TASK predicts that an extra hydrogen atom in an interstitial position near the boundary between Al$_2$O$_3$ (amorphous) and WSe$_2$ (monolayer) (0.4 Å into the monolayer WSe2 from interface 2, bonded to 1 O at charge +1, bonded to 1 Al at charge -1) (remark: one site in one model; one charge is only metastable; includes a wider rearrangement of the stack; not converged with the cell's size; its depth differs with its charge; the same calculation in HSE06 missed its lab check) has a CTL (+1/0) referenced to the VBM of single-layer WSe$_2$ of 2.25 eV.